Computed values

SnReS4 (C2/m), at 6 GPa
functional: DFT (LDA)
net magnetization: 0.00 μ_B/atom

Ta2Cr3C2N3 (P3m1), -2.25% (0001) biaxial strain
functional: rSCAN
average DOS within approximately ±0.2 eV of the Fermi level: 0.228 states/eV per atom

Ta5Zr2 (I4/mmm)
functional: PET-OMAD-S (machine-learned potential)
frequency of the lowest Γ-point optical mode (negative values denote imaginary frequencies): 45.43 cm-1

ScTaCoSi2 (C2/m), at 2 gigapascals
functional: DFT (r2SCAN)
volume per atom: 14.5 Å3/atom

CrPd6In (P4/mmm), uniaxial [100] strain of +1.5%, laterally clamped
functional: DFT-PBEsol
mean nearest-neighbor separation: 2.720 Å
shortest bond length from Cr to its first coordination sphere: 2.697 Å
longest Cr–neighbour distance in the first coordination sphere: 2.779 Å

LaAu2CuGa2 (P-3m1)
functional: DFT-PBEsol
ΔH_f: -0.51 eV atom⁻¹

RhRu4Ni3 (P2/m)
functional: r2SCAN+rVV10
ΔH_f: 0.18 eV atom⁻¹

K3TaSeTe3 (R3m), uniaxial [0001] strain of +1%, laterally clamped
functional: MACE-MPA-0 (machine-learned potential)
strain energy: 0.339 meV/atom
tension-positive uniaxial stress: 0.270 GPa